Computed values

crystal & symmetry & case & functional & remark & result \\
\hline
hematite (iron(III) oxide) & - & diffusion of interstitial O, path: the easiest & HSE06 on a learned potential's paths & - & migration barrier 1.25 eV \\
GaAs & F-43m & Se migration by the vacancy mechanism, zinc-blende, on As's site, paired with a vacancy of As, charge +2 & HSE06 & The guest and the vacancy have formal charges of one sign, so they may repel, and be kept together only by the definition & migration barrier (in all three dimensions) 2.36 eV; top of the highest hop in which the guest moves 1.84 eV \\
Sc2O3 & Ia-3 & H migration by the interstitial mechanism, bixbyite, charge -1 & HSE06 & - & migration barrier (in all three dimensions) 1.55 eV \\
strontium aluminum arsenide Sr₃Al₂As₄ & C2/c, monoclinic & vacancy-mediated Sr self-diffusion, ion charge: 2, path: the easiest & HSE06 on a learned potential's paths & - & migration barrier 0.90 eV \\
SnO2 & P42/mnm & Zr migration by the interstitial mechanism, rutile, charge +4 & r2SCAN & - & migration barrier (along [0 0 1]) 1.29 eV; upper bound on the migration barrier (in all three dimensions) 1.88 eV \\
SrTiO3 & - & Ge migration by the interstitial mechanism, tetragonal, charge +4 & RPA+ on HSE06's orbitals & r2SCAN's value in the smaller cell, where this and the later corrections are taken, differs from the larger cell's by 0.22 eV; this method missed its lab check & migration barrier (in all three dimensions) 0.83 eV \\
β-silicon nitride & P6₃/m, hexagonal & diffusion of interstitial Sb, charge state +1 & r2SCAN & - & migration barrier (along [0 0 1]) 0.09 eV \\
corundum aluminum oxide & - & diffusion of interstitial Ag, charge state +1 & HSE06 & this method missed its lab check & migration barrier (within the (0 0 1) plane) 1.54 eV \\
AlN & - & Ga migration by the interstitial mechanism, wurtzite, charge +1 & RPA+ on r2SCAN's orbitals & this method missed its lab check & migration barrier (within the (0 0 1) plane) 0.40 eV \\
polar orthorhombic hafnia & - & vacancy-mediated Hf self-diffusion, charge state -4 & RPA+ on HSE06's orbitals & In 96 sites r2SCAN's value is 4.78 eV, so it may not be converged with the cell's size; r2SCAN's value in the smaller cell, where this and the later corrections are taken, differs from the larger cell's by 0.23 eV; not checked against measurements & migration barrier (one hop, over the second shortest distance, 3.47 Å) 4.74 eV \\
zincblende zinc selenide & - & diffusion of interstitial Si, charge state +2 & RPA+ on HSE06's orbitals & this method missed its lab check & migration barrier (in all three dimensions) 0.60 eV \\
bixbyite yttria & - & diffusion of interstitial N, charge state -3 & r2SCAN & In r2SCAN a form with the displaced host atom further from the guest, or the host further rearranged, lies up to 0.3 eV below the lowest compact form; this method missed its lab check & migration barrier (in all three dimensions) 2.09 eV \\
CdTe & F-43m & Ca migration by the vacancy mechanism, zinc-blende, on Cd's site, paired with a vacancy of Cd, charge -2 & r2SCAN & - & migration barrier (in all three dimensions) 1.06 eV; top of the highest hop in which the guest moves 0.28 eV \\
GaN & - & Zr migration by the interstitial mechanism, wurtzite, charge +4 & RPA+ on HSE06's orbitals & In r2SCAN a form with the displaced host atom further from the guest, or the host further rearranged, lies up to 0.2 eV below the lowest compact form; this method missed its lab check & migration barrier (within the (0 0 1) plane) 1.54 eV \\
ordered Cd₀.₅Zn₀.₅Se & P-4m2, tetragonal & diffusion of interstitial Se, path: the easiest & HSE06 on a learned potential's paths & - & migration barrier 0.42 eV \\
ordered zincblende Si₀.₅Ge₀.₅ & F-43m, cubic & diffusion of interstitial Br, charge state -1 & r2SCAN & - & migration barrier (in all three dimensions) 1.33 eV \\